Simulation summary

C22H10Cl4N2 (space group P-1) by r2SCAN+rVV10 → calculated least direct gap 1.48 eV
Tl2PbCuF6 (space group P-1) by HSE06 → calculated least direct gap 4.13 eV, calculated band gap with spin-orbit coupling 4.08 eV